Computed values

## Cu2GaBS4 (I-42m)
DFT-LDA results
remark: doubtful
me*: 0.22 m_0

## 1T-TaTe2 (P-3m1, no. 164)
rVV10 results
near-Fermi-level density of states (DOS, window half-width ≈ 0.4 eV): 0.588 states/eV per atom
highest phonon frequency at q = 0 for the cell used in the calculation: 203.7 cm^-1

## Be1 Br1 Cl3 Cu2 (Cm, no. 8), -2.4% (010) biaxial strain
DFT (PBEsol) results
V/N: 19.8 A^3/atom

## Bi1 Mg2 N1 (R-3m, no. 166)
r2SCAN meta-GGA results
near-Fermi-level density of states (DOS, window half-width ≈ 0.2 eV): 0.099 states/eV per atom

## MoTa2VC2 (Pm)
r2SCAN meta-GGA results
density: 11.57 g/cm³
⟨dNN⟩: 2.090 Å
a: 4.769 Å
length of lattice vector b: 3.053 Å
lattice parameter c: 5.253 Å
angle β between the conventional lattice vectors a and c: 91.40 degrees

## I1 Li4 N1 (P4/nmm, no. 129)
DFT-LDA results
remark: doubtful: the gap is so narrow that the bands may be inverted
me*: 0.31 m_0

## Cl3 H3 S3 Ti1 Zr2 (Cm, no. 8)
r²SCAN+D3(BJ) results
me*: 1.67 m_0

## Cl2 F1 K1 (P4/mmm, no. 123)
r2SCAN meta-GGA results
lowest zone-centre optic mode frequency (negative when imaginary): 69.76 cm^-1
mean electronic dielectric constant ε∞: 2.885
direction-averaged n(0): 1.698
birefringence n∥ − n⊥ relative to the optic axis: 0.718

## Pt1 Y2 Zn1 (Amm2, no. 38)
r2SCAN meta-GGA results
heat of formation: -0.89 eV atom⁻¹

## Ba2 Br2 Hg1 O1 S1 (Cm, no. 8)
r2SCAN meta-GGA results
remark: doubtful: the cell and its end members may not have kept one structure
mixing enthalpy with respect to C2/m Ba2HgO2Br2 and C2/m Ba2HgS2Br2: 40.51 meV/atom

## As3 Ge2 Mg2 P1 (C2, no. 5)
DFT (PBEsol) results
heat of formation: -0.24 eV atom⁻¹

## Sc4AlN5 (I4/m)
DFT-LDA results
calculated Eg: 0.16 eV

## Cd2 Hg1 Te4 Zn1 (P3m1, no. 156)
PET-OMAD-S (machine-learned potential) results
polycrystalline shear modulus in the Voigt-Reuss-Hill approximation: 14.42 GPa
VRH-averaged elastic modulus E: 38.80 GPa
elastic modulus C11: 60.41 GPa
elastic modulus C12: 34.61 GPa
elastic modulus C13: 27.44 GPa
elastic modulus C33: 76.61 GPa

## geikielite (MgTiO3) (R-3), +3% biaxial strain in the (11-20) plane
rigid-ion Morse (force field) results
energy relative to the unstrained structure: 16.75 meV/atom
mean in-plane stress (negative in compression): 7.988 GPa

## Ag2 Al1 Pd2 (Fmmm, no. 69)
r²SCAN-L results
V/N: 15.8 A^3/atom

## RbKAuSb (Ama2)
DFT-LDA results
remark: doubtful: it includes the strain energy of another functional's geometry
heat of formation: -0.47 eV atom⁻¹

## Au1 V2 (C2/m, no. 12)
MS0 results
near-Fermi-level density of states (DOS, window half-width ≈ 0.2 eV): 1.029 states/eV per atom

## SnPb2CGe2 (I-4m2)
optB88-vdW results
near-Fermi-level density of states (DOS, window half-width ≈ 0.2 eV): 0.324 states/eV per atom

## NaGaGeO4 (I-4)
r2SCAN meta-GGA results
orientationally averaged effective hole mass (harmonic average): 2.620 m_0

## Sc1 Zn2 Zr1 (Fm-3m, no. 225)
revTPSS results
near-Fermi-level density of states (DOS, window half-width ≈ 0.2 eV): 0.877 states/eV per atom
average electron speed at the Fermi level: 2.668 10⁵ m/s

## Ba2 Ge1 Pd1 (Amm2, no. 38)
PET-MAD-S 1.6 (machine-learned potential) results
remark: without LO-TO splitting
highest optical phonon frequency at Γ: 203 cm^-1

## Ge1 Mo3 Sn1 Ti3 (R3, no. 146)
r2SCAN meta-GGA results
remark: doubtful
electron-phonon resistivity at 300 K: 216.6 micro-ohm cm

## Cu3Au-type VIr3, ε_[001] = +1.5%, uniaxial
HSE06 hybrid DFT results
calculated Eg: 0.00 eV

## Ge1 Li1 Rh1 Ti1 (F-43m, no. 216)
WC results
remark: without LO-TO splitting
highest optical phonon frequency at Γ: 440 cm^-1

## Hf1 In1 N1 V1 (P-3m1, no. 164)
r²SCAN+D3(BJ)-ATM results
V/N: 14.9 A^3/atom

## SrPb2Te3 (P-3m1)
DFT-LDA results
me*: 0.16 m_0

## Ag4 F1 H3 (I4/mmm, no. 139)
SevenNet-0 (machine-learned potential) results
remark: doubtful: it relaxed to a cell whose proportions differ from the given one's by over 8%
heat of formation: 0.06 eV atom⁻¹

## Ge1 Mg2 Rh4 Zr1 (P4/mmm, no. 123)
HSE06 hybrid DFT results
heat of formation: -0.94 eV atom⁻¹

## Au2 Cs3 I1 (Immm, no. 71)
r2SCAN meta-GGA results
calculated Eg: 3.06 eV

## Ba2 S1 Te1 (R-3m, no. 166)
PET-MAD-S 1.6 (machine-learned potential) results
lattice thermal conductivity at 300 K, averaged over x, y and z: 2.999 W m-1 K-1
phonon thermal conductivity perpendicular to the c-axis at 300 K: 2.701 W m-1 K-1
phonon thermal conductivity along the c-axis at 300 K: 3.595 W m-1 K-1
κl,avg (300 K, no isotope scattering): 3.027 W m-1 K-1

## C4 Cu1 Ga1 N2 P2 (Cmm2, no. 35)
PET-OMAD-S (machine-learned potential) results
V/N: 24.0 A^3/atom

## Ca2Mg3Pd2 (C2/m), +2% biaxial strain in the (001) plane
mBEEF results
near-Fermi-level density of states (DOS, window half-width ≈ 0.2 eV): 0.503 states/eV per atom